DFT results

tetragonal ordered In$_{0.75}$Ga$_{0.25}$P in No. 121 by an optimally tuned hybrid (PBE-based) -> optimally tuned short-range exact-exchange fraction 22.0 %, spread Ω of the Wannier function used in the optimal tuning 3.71 Å²